HSE06 gives C on O's site next to La on Zr's site in monoclinic ZrO2 [P21/c] (charge 0, spin 1/2, on the O site with 4 Zr at a mean 2.21 Å, about C1 symmetry, nucleus: O with 4 Zr at 2.13 to 2.39 Å, 2.63 Å from the atom with the most spin) a principal ¹⁷O hyperfine value (smallest in size) of -6.56 MHz, a principal ¹⁷O hyperfine value (middle in size) of -6.64 MHz, a principal ¹⁷O hyperfine value (largest in size) of -18.2 MHz and a core-polarization part of the isotropic ¹⁷O hyperfine coupling of 2.82 MHz.
HSE06 gives a Tc-for-Ge substitution in rutile germanium dioxide [P4_2/mnm] (charge 0, spin 3/2, about D2h symmetry, nucleus: O with 3 Ge at 1.88 to 1.91 Å, 3.93 Å from the atom with the most spin, mean of 8 alike) a principal ¹⁷O hyperfine value (smallest in size) of -0.39 MHz, a principal ¹⁷O hyperfine value (middle in size) of -0.42 MHz, a principal ¹⁷O hyperfine value (largest in size) of -1.17 MHz and a core-polarization part of the isotropic ¹⁷O hyperfine coupling of 0.08 MHz.